Simulation summary

| Formula | Symmetry | System | Method | Result | experiment |
|---|---|---|---|---|---|
| Zr4V3Fe3W2 | R-3m | - | PBEsol | formation energy per atom -0.1 eV per atom | - |
| WMoS3Se | Pmc2_1 | Br substitutional on S (site 3 of 3), 1 in 12 | r2SCAN-L | calculated largest spacing between adjacent energy levels near the Fermi level 0.644 eV; calculated highest occupied to lowest unoccupied eigenvalue gap 0.000 eV | - |
| rock-salt PbPo(110) | - | 13.9 Å film | r2SCAN+rVV10 | calculated Eg (direct) 0.773 eV | - |
| TaW3S4Se4 | Pmm2 | Cl substitutional on Se (next to 3 W), 1 in 8 | r2SCAN+D3(BJ) | average DOS within approximately ±0.4 eV of the Fermi level 0.282 states/eV per atom | - |
| Ti4AlN3 | P6_3/mmc | - | r2SCAN | a 2.981 angstrom; lattice parameter c 23.39 angstrom | a = 2.99, c = 23.37 Å |
| Ta2MoCo | P4/mmm | - | EAM (force field) | minimum optical phonon frequency ω_min at the Γ point (imaginary modes negative) 99.54 1/cm | - |
| Sc5Ge3 | P6_3/mcm | vanadium substitutional on Ge, 1 in 12 | PET-OMat-S (machine-learned potential) | energy of substitution 3.6 eV | - |
| TiRhPtCu | P-1 | - | PET-OMat-S (machine-learned potential) | G_VRH 93.64 GPa; VRH Young's modulus 243.3 GPa; Hill-averaged Poisson ratio 0.299; longitudinal sound velocity vl (polycrystalline) 5.210 km/s; shear sound speed (polycrystalline) 2.789 km/s; Debye temperature ΘD from the average sound velocity 383.7 K | - |